DFT results

Cs2SnI6 double perovskite was studied in HSE06, where its calculated electronic band gap equals 1.04 eV.

Within WC, K2CdZnBi2 (space group P-6m2) is found to have a calculated electronic band gap of 0.00 eV.

wurtzite AlN (-1.2% axial strain in the [0001] direction) was studied in GW (G0W0@PBE), where its calculated electronic band gap equals 5.64 eV. When unstrained AlN (adamantine, P63mc) is measured, the band gap is 6.2 eV (300 K).

CoAg2Al (space group P3m1) (+1.5% uniaxial strain along [11-20], other dimensions held) was studied in PBEsol, where its calculated electronic band gap equals 0.00 eV.

Within r²SCAN, tetragonal Ti2PdZn (space group P4/mmm) (-3% biaxial strain parallel to (001)) is found to have a calculated electronic band gap of 0.00 eV.

Within GW (G0W0@PBE), delafossite CuAlO2 (space group R-3m) is found to have a calculated electronic band gap of 2.99 eV.

monoclinic CoNiGeSi (space group Pm) was studied in rSCAN, where its calculated electronic band gap equals 0.00 eV.

Within LDA, tetragonal CdZnS2 (space group P-4m2) is found to have a calculated electronic band gap of 1.24 eV.

defect chalcopyrite CdIn2Te4 was studied in PBEsol0, where its calculated electronic band gap equals 2.08 eV. In the lab, CdIn2Te4 (I-4) shows a band gap of 1.15 eV (indirect).

triclinic LiHFePO5 (space group P-1) (ferromagnetic configuration) was studied in mBJ, where its calculated electronic band gap equals 1.96 eV.

Within PBE+D3(BJ), trigonal Al4Te2SeS (space group P3m1) is found to have a calculated electronic band gap of 0.86 eV.

orthorhombic TiHf (space group Pmm2) (-1% axial strain in the [100] direction) was studied in PBEsol, where its calculated electronic band gap equals 0.00 eV.